DFT results

compound, space group, system, functional, remark, top zone-centre optical mode [cm-1]
L12 Rh3Ta, -, -1.2% [001] uniaxial strain, DFT (LDA), without LO-TO splitting, 236
Ag3Mo, #47, -, DFT (PBEsol), without LO-TO splitting, 207
IrSbZr, #216, -, DFT (r2SCAN), without LO-TO splitting, 202
CdSe2Te2Zn3, #156, -, DFT (r2SCAN), without LO-TO splitting, 223
ordered Hg0.5Zn0.5Se, #115, -, DFT (PBEsol), without LO-TO splitting, 204
AlAsInP, #25, +1% biaxial strain parallel to (001), DFT (r2SCAN), without LO-TO splitting, 393
RhNi2Zn3, P4/mmm, -, DFT (PBEsol), without LO-TO splitting, 246
B6Mo2W, #166, -, HISS, without LO-TO splitting, 920
CaGa4P4S, #160, -, DFT (r2SCAN), without LO-TO splitting, 391
Al4As5Ga4P3, #8, at the lattice parameters of In4Al4P3As5, DFT (PBEsol), without LO-TO splitting, 379
Ga2MnS2Se2, #1, -, hybrid DFT (HSE06), without LO-TO splitting, 347
TiNbMoAl, P4mm, +3.6% shear strain between [001] and [110], SevenNet-0 (machine-learned potential), without LO-TO splitting, 267